Simulation summary

Al<sub>3</sub>GaTi<sub>2</sub> (space group R-3m, #166), constrained to the Hf<sub>2</sub>GaAl<sub>3</sub> lattice by PBEsol → G<sub>VRH</sub> 74.63 GPa, Young's modulus E in the Hill approximation 172.9 GPa, C<sub>11</sub> 184.9 GPa, C<sub>12</sub> 33.03 GPa, C<sub>13</sub> 35.36 GPa, C<sub>33</sub> 181.3 GPa
Sn<sub>3</sub>GeS<sub>4</sub>Se<sub>4</sub> (space group P2/m, #10) by PET-MAD-S 1.6+D3(BJ) (machine-learned potential) → G<sub>VRH</sub> 18.82 GPa, Young's modulus E in the Hill approximation 48.19 GPa, polycrystalline Poisson's ratio ν (Hill average) 0.281
Cs2WO3 (space group P-62c) by PBEsol → G<sub>VRH</sub> 6.81 GPa, Young's modulus E in the Hill approximation 18.47 GPa, polycrystalline Poisson's ratio ν (Hill average) 0.356, polycrystalline longitudinal elastic wave velocity v<sub>l</sub> 2.484 km s⁻¹, aggregate shear-wave velocity V<sub>S</sub> 1.175 km s⁻¹
CaFeNiSi2 (space group I-4m2) by PBEsol → G<sub>VRH</sub> 82.46 GPa, Young's modulus E in the Hill approximation 201.9 GPa, C<sub>11</sub> 225.7 GPa, C<sub>12</sub> 79.80 GPa, C<sub>13</sub> 75.58 GPa, C<sub>33</sub> 189.3 GPa
SnSi<sub>4</sub> (space group I4<sub>1</sub>/amd, #141) by r²SCAN → G<sub>VRH</sub> 54.97 GPa, Young's modulus E in the Hill approximation 134.7 GPa, C<sub>11</sub> 162.8 GPa, C<sub>12</sub> 28.33 GPa, C<sub>13</sub> 53.39 GPa
GaHg<sub>2</sub>LiTe<sub>4</sub> (space group I-4, #82) by MACE-MPA-0 (machine-learned potential) → G<sub>VRH</sub> 11.80 GPa, Young's modulus E in the Hill approximation 30.75 GPa, C<sub>11</sub> 36.00 GPa, C<sub>12</sub> 20.97 GPa, C<sub>13</sub> 21.05 GPa, C<sub>33</sub> 35.30 GPa
Ga6P4SbAs (space group C222), on the lattice of In6P4SbAs by GFN1-xTB (tight binding) → G<sub>VRH</sub> 25.07 GPa, Young's modulus E in the Hill approximation 57.90 GPa, polycrystalline Poisson's ratio ν (Hill average) 0.155, polycrystalline longitudinal elastic wave velocity v<sub>l</sub> 4.093 km s⁻¹, aggregate shear-wave velocity V<sub>S</sub> 2.617 km s⁻¹, Debye temperature from elastic constants 282.2 K
WKCs<sub>2</sub>BrCl<sub>5</sub> (space group I4mm, #107) by SevenNet-l3i5 (machine-learned potential) → G<sub>VRH</sub> 5.72 GPa, Young's modulus E in the Hill approximation 15.24 GPa, C<sub>11</sub> 23.46 GPa, C<sub>12</sub> 15.56 GPa, C<sub>13</sub> 6.67 GPa, C<sub>33</sub> 31.26 GPa
Ru<sub>3</sub>Mg<sub>2</sub>O<sub>8</sub> (space group C2/m, #12) by MACE-MPA-0 (machine-learned potential) (remark: doubtful: the cell is unstable against strain in DFT) → G<sub>VRH</sub> 35.12 GPa, Young's modulus E in the Hill approximation 95.04 GPa, polycrystalline Poisson's ratio ν (Hill average) 0.353, polycrystalline longitudinal elastic wave velocity v<sub>l</sub> 5.379 km s⁻¹, aggregate shear-wave velocity V<sub>S</sub> 2.564 km s⁻¹, Debye temperature from elastic constants 380.7 K
RbKP6 (space group P4/nbm) by PET-MAD-S 1.6 (machine-learned potential) → G<sub>VRH</sub> 6.46 GPa, Young's modulus E in the Hill approximation 15.58 GPa, Γ-point frequency of the computational cell's topmost phonon branch 837.2 cm⁻¹, energy relative to the ordered I422 structure -1.953 meV/atom, polycrystalline Poisson's ratio ν (Hill average) 0.206, polycrystalline longitudinal elastic wave velocity v<sub>l</sub> 2.977 km s⁻¹
ScBiO4 (space group Cmmm) by PBEsol → G<sub>VRH</sub> 72.07 GPa, Young's modulus E in the Hill approximation 187.8 GPa, median energy of optical excitations 5.666 eV, polycrystalline Poisson's ratio ν (Hill average) 0.303, polycrystalline longitudinal elastic wave velocity v<sub>l</sub> 6.114 km s⁻¹, aggregate shear-wave velocity V<sub>S</sub> 3.252 km s⁻¹
Sc2CrAg (space group P4/mmm) by SevenNet-0 (machine-learned potential) → G<sub>VRH</sub> 14.44 GPa, Young's modulus E in the Hill approximation 40.83 GPa, C<sub>11</sub> 131.1 GPa, C<sub>12</sub> 69.53 GPa, C<sub>13</sub> 59.65 GPa, C<sub>33</sub> 88.16 GPa
GaZnAg<sub>2</sub>Pd<sub>4</sub> (space group P4/mmm, #123), constrained to the Pd<sub>4</sub>Ag<sub>2</sub>ZnHg lattice by PET-MAD-S 1.6 (machine-learned potential) → G<sub>VRH</sub> 35.88 GPa, Young's modulus E in the Hill approximation 94.92 GPa, C<sub>11</sub> 130.7 GPa, C<sub>12</sub> 63.22 GPa, C<sub>13</sub> 75.63 GPa, C<sub>33</sub> 113.5 GPa
RhIrFe<sub>2</sub>Hf<sub>4</sub> (space group P4/mmm, #123) by PET-OMat-S (machine-learned potential) → G<sub>VRH</sub> 56.91 GPa, Young's modulus E in the Hill approximation 153.7 GPa, C<sub>11</sub> 249.8 GPa, C<sub>12</sub> 128.3 GPa, C<sub>13</sub> 136.8 GPa, C<sub>33</sub> 241.4 GPa
Be<sub>4</sub>Mg<sub>3</sub>STe<sub>6</sub> (space group R3m, #160) by MACE-MPA-0 (machine-learned potential) → G<sub>VRH</sub> 23.11 GPa, Young's modulus E in the Hill approximation 60.67 GPa, C<sub>11</sub> 89.27 GPa, C<sub>12</sub> 34.85 GPa, C<sub>13</sub> 31.43 GPa, C<sub>33</sub> 112.8 GPa
GaMn<sub>4</sub>V<sub>3</sub> (space group R-3m, #166) by MACE-MPA-0 (machine-learned potential) → G<sub>VRH</sub> 112.6 GPa, Young's modulus E in the Hill approximation 289.1 GPa, C<sub>11</sub> 368.7 GPa, C<sub>12</sub> 145.6 GPa, C<sub>13</sub> 156.2 GPa, C<sub>33</sub> 350.8 GPa